Computed values

[r2SCAN meta-GGA] SrTl2Te4 [Cccm, #66]: magnetization M = 0.00 μ_B/atom
[r2SCAN meta-GGA] RuCo2TlO6 [P312, #149]: magnetization M = 0.00 μ_B/atom
[HSE06 hybrid DFT] calcium thioaluminate [I-4, #82]: magnetization M = 0.00 μ_B/atom
[r2SCAN+D4] N2S3Br2 [P21]: magnetization M = 0.00 μ_B/atom
[r2SCAN+rVV10] dirubidium tetrachlorochromate [P42/mnm, #136]: magnetization M = 0.00 μ_B/atom
[r2SCAN meta-GGA] OsFeTi2 [Fm-3m, #225]: magnetization M = 0.00 μ_B/atom
[r2SCAN+U] Fe2Pb4O7 [C2/m, #12]: magnetization M = 0.00 μ_B/atom
[DFT (PBE)] Ir3Fe5 [Im-3m, #229]: magnetization M = 0.00 μ_B/atom
[r2SCAN+rVV10] BaSi3P4S [I212121, #24]: magnetization M = 0.00 μ_B/atom
[r2SCAN+rVV10] Sr3Bi2Te3 [Pmn21]: magnetization M = 0.00 μ_B/atom
[r2SCAN+rVV10] Sn2AgSbTe4 [P4/mmm, #123]: magnetization M = 0.00 μ_B/atom
[r2SCAN meta-GGA] Be3V2B [Cmcm, #63]: magnetization M = 0.04 μ_B/atom